Computed values

Within r2SCAN, Au1 Be2 Pt3 [P4/mmm] is found to have a V$_{zz}$ at the Be nucleus of 0.00 ×10²¹ V/m². Ca1 Cr1 La2 O6 [P$\bar{1}$] was studied in r2SCAN+U, where its V$_{zz}$ at the Ca nucleus equals -2.18 ×10²¹ V/m², its asymmetry parameter of the electric field gradient at Ca equals 0.87, its magnitude of e²qQ/h at the Ca site equals 2.15 MHz, its highest zero-field quadrupole resonance frequency of the Ca nuclei equals 0.424 MHz, its V$_{zz}$ at the La nucleus equals -13.5 ×10²¹ V/m² and its asymmetry parameter of the electric field gradient at La equals 0.77. Ag1 Cl8 H2 Np1 [P$\bar{1}$] was studied in r2SCAN+rVV10, where its V$_{zz}$ at the Ag nucleus equals -2.44 ×10²¹ V/m², its asymmetry parameter of the electric field gradient at Ag equals 0.45, its V$_{zz}$ at the H nucleus equals 2.31 ×10²¹ V/m², its asymmetry parameter of the electric field gradient at H equals 0.03, its magnitude of e²qQ/h at the H site equals 0.160 MHz and its highest zero-field quadrupole resonance frequency of the H nuclei equals 0.121 MHz. Bi1 Ca4 Si1 [C2/c] was studied in r2SCAN, where its V$_{zz}$ at the Si nucleus equals 4.84 ×10²¹ V/m², its asymmetry parameter of the electric field gradient at Si equals 0.19, its V$_{zz}$ at the Bi nucleus equals 20.0 ×10²¹ V/m², its asymmetry parameter of the electric field gradient at Bi equals 0.42, its magnitude of e²qQ/h at the Bi site equals 204 MHz and its highest zero-field quadrupole resonance frequency of the Bi nuclei equals 33.5 MHz. Within r2SCAN+rVV10, Bi2 Pd1 Rh1 Sr1 [P2$_{1}$/m] is found to have a V$_{zz}$ at the Pd nucleus of 3.71 ×10²¹ V/m², an asymmetry parameter of the electric field gradient at Pd of 0.78, a magnitude of e²qQ/h at the Pd site of 59.2 MHz and a highest zero-field quadrupole resonance frequency of the Pd nuclei of 16.2 MHz. Within r2SCAN, Ca5 O12 P2 Si1 [P2$_{1}$2$_{1}$2$_{1}$] is found to have a V$_{zz}$ at the Si nucleus of 1.29 ×10²¹ V/m² and an asymmetry parameter of the electric field gradient at Si of 0.72. Within r2SCAN, Cd1 Cu2 S2 Se2 Sn1 [Fmm2] is found to have a V$_{zz}$ at the Sn nucleus of 2.07 ×10²¹ V/m², an asymmetry parameter of the electric field gradient at Sn of 0.19, a V$_{zz}$ at the Se nucleus of 25.4 ×10²¹ V/m², an asymmetry parameter of the electric field gradient at Se of 0.43, a V$_{zz}$ at the S nucleus of 9.81 ×10²¹ V/m² and an asymmetry parameter of the electric field gradient at S of 0.06. Within r2SCAN+rVV10, C8H12Cl6N4O2Re [P21/c] is found to have a V$_{zz}$ at the Re nucleus of 4.54 ×10²¹ V/m², an asymmetry parameter of the electric field gradient at Re of 0.88, a magnitude of e²qQ/h at the Re site of 213 MHz, a highest zero-field quadrupole resonance frequency of the Re nuclei of 57.4 MHz, a V$_{zz}$ at the O nucleus of -14.6 ×10²¹ V/m² and an asymmetry parameter of the electric field gradient at O of 0.73. Cu4 La1 Y5 [P4/mmm] was studied in r2SCAN, where its V$_{zz}$ at the La nucleus equals -12.7 ×10²¹ V/m², its asymmetry parameter of the electric field gradient at La equals 0.00, its magnitude of e²qQ/h at the La site equals 63.5 MHz and its highest zero-field quadrupole resonance frequency of the La nuclei equals 13.6 MHz. Ag1 Br6 K2 Rh1 [P$\bar{3}$m1] was studied in r2SCAN+rVV10, where its V$_{zz}$ at the K nucleus equals 0.63 ×10²¹ V/m², its asymmetry parameter of the electric field gradient at K equals 0.00, its magnitude of e²qQ/h at the K site equals 0.917 MHz, its highest zero-field quadrupole resonance frequency of the K nuclei equals 0.459 MHz, its V$_{zz}$ at the Ag nucleus equals -1.99 ×10²¹ V/m² and its asymmetry parameter of the electric field gradient at Ag equals 0.00. Cr2 Mn1 Te6 Tl2 [C2/m] was studied in r2SCAN+rVV10, where its V$_{zz}$ at the Cr nucleus equals 0.73 ×10²¹ V/m², its asymmetry parameter of the electric field gradient at Cr equals 0.02, its magnitude of e²qQ/h at the Cr site equals 2.65 MHz and its highest zero-field quadrupole resonance frequency of the Cr nuclei equals 1.33 MHz. Au1 N1 Sc2 Y1 [P4/mmm] was studied in r2SCAN, where its V$_{zz}$ at the N nucleus equals 0.35 ×10²¹ V/m², its asymmetry parameter of the electric field gradient at N equals 0.00, its magnitude of e²qQ/h at the N site equals 0.172 MHz and its highest zero-field quadrupole resonance frequency of the N nuclei equals 0.129 MHz. Within r2SCAN+U, Cs4 O12 Pa1 U3 [Im$\bar{3}$m] is found to have a V$_{zz}$ at the Cs nucleus of 1.32 ×10²¹ V/m², an asymmetry parameter of the electric field gradient at Cs of 0.00, a magnitude of e²qQ/h at the Cs site of 0.110 MHz, a highest zero-field quadrupole resonance frequency of the Cs nuclei of 0.024 MHz and a V$_{zz}$ at the Pa nucleus of 0.00 ×10²¹ V/m². Zr3FeCo8 [R3m] was studied in r2SCAN, where its V$_{zz}$ at the Fe nucleus equals -1.89 ×10²¹ V/m² and its asymmetry parameter of the electric field gradient at Fe equals 0.00. C$_{10}$H$_{20}$Cl$_{2}$N$_{4}$Pd [P2$_{1}$/c] was studied in r2SCAN+rVV10, where its V$_{zz}$ at the Cl nucleus equals 17.9 ×10²¹ V/m², its asymmetry parameter of the electric field gradient at Cl equals 0.19, its magnitude of e²qQ/h at the Cl site equals 35.3 MHz and its highest zero-field quadrupole resonance frequency of the Cl nuclei equals 17.8 MHz. Within r2SCAN, Ca3 O12 Si3 Y2 [Ia$\bar{3}$d] is found to have a V$_{zz}$ at the Ca nucleus of -3.29 ×10²¹ V/m², an asymmetry parameter of the electric field gradient at Ca of 0.54, a magnitude of e²qQ/h at the Ca site of 3.25 MHz, a highest zero-field quadrupole resonance frequency of the Ca nuclei of 0.675 MHz, a V$_{zz}$ at the Y nucleus of 4.37 ×10²¹ V/m² and an asymmetry parameter of the electric field gradient at Y of 0.00. As3 N1 Sn2 Zn2 [C2] was studied in r2SCAN, where its V$_{zz}$ at the Zn nucleus equals -4.77 ×10²¹ V/m², its asymmetry parameter of the electric field gradient at Zn equals 0.42, its magnitude of e²qQ/h at the Zn site equals 14.1 MHz, its highest zero-field quadrupole resonance frequency of the Zn nuclei equals 4.08 MHz, its V$_{zz}$ at the Sn nucleus equals -4.85 ×10²¹ V/m² and its asymmetry parameter of the electric field gradient at Sn equals 0.58. RuI3Cl [Cmcm] was studied in r2SCAN+rVV10, where its V$_{zz}$ at the Ru nucleus equals 7.19 ×10²¹ V/m², its asymmetry parameter of the electric field gradient at Ru equals 0.31, its magnitude of e²qQ/h at the Ru site equals 79.9 MHz, its highest zero-field quadrupole resonance frequency of the Ru nuclei equals 23.6 MHz, its V$_{zz}$ at the Cl nucleus equals 16.7 ×10²¹ V/m² and its asymmetry parameter of the electric field gradient at Cl equals 0.00. Cu2 Gd1 La3 O8 [P4mm] was studied in r2SCAN+U, where its V$_{zz}$ at the Gd nucleus equals 7.06 ×10²¹ V/m², its asymmetry parameter of the electric field gradient at Gd equals 0.00, its magnitude of e²qQ/h at the Gd site equals 217 MHz and its highest zero-field quadrupole resonance frequency of the Gd nuclei equals 108 MHz. Within r2SCAN, N1 Zn1 Zr3 [Pm$\bar{3}$m] is found to have a V$_{zz}$ at the Zr nucleus of -16.1 ×10²¹ V/m², an asymmetry parameter of the electric field gradient at Zr of 0.00, a magnitude of e²qQ/h at the Zr site of 68.4 MHz, a highest zero-field quadrupole resonance frequency of the Zr nuclei of 20.5 MHz, a V$_{zz}$ at the Zn nucleus of 0.00 ×10²¹ V/m² and a V$_{zz}$ at the N nucleus of 0.00 ×10²¹ V/m². Within r2SCAN, Fe4RhPt [F-43m] is found to have a V$_{zz}$ at the Fe nucleus of -6.54 ×10²¹ V/m², an asymmetry parameter of the electric field gradient at Fe of 0.00, a V$_{zz}$ at the Rh nucleus of 0.00 ×10²¹ V/m² and a V$_{zz}$ at the Pt nucleus of 0.00 ×10²¹ V/m². Within r2SCAN, Fe6 Ga1 Ti1 [P4/mmm] is found to have a V$_{zz}$ at the Ti nucleus of -1.58 ×10²¹ V/m², an asymmetry parameter of the electric field gradient at Ti of 0.00, a magnitude of e²qQ/h at the Ti site of 9.44 MHz, a highest zero-field quadrupole resonance frequency of the Ti nuclei of 2.02 MHz, a V$_{zz}$ at the Ga nucleus of -0.11 ×10²¹ V/m² and an asymmetry parameter of the electric field gradient at Ga of 0.00. Within r2SCAN+rVV10, HgZnTe2 [P-4m2] is found to have a V$_{zz}$ at the Zn nucleus of 1.14 ×10²¹ V/m², an asymmetry parameter of the electric field gradient at Zn of 0.00, a magnitude of e²qQ/h at the Zn site of 3.37 MHz, a highest zero-field quadrupole resonance frequency of the Zn nuclei of 1.01 MHz, a V$_{zz}$ at the Te nucleus of -3.78 ×10²¹ V/m² and an asymmetry parameter of the electric field gradient at Te of 0.32. Hg1 Pd1 [P2$_{1}$3] was studied in r2SCAN, where its V$_{zz}$ at the Pd nucleus equals 1.25 ×10²¹ V/m², its asymmetry parameter of the electric field gradient at Pd equals 0.00, its magnitude of e²qQ/h at the Pd site equals 19.9 MHz and its highest zero-field quadrupole resonance frequency of the Pd nuclei equals 5.96 MHz.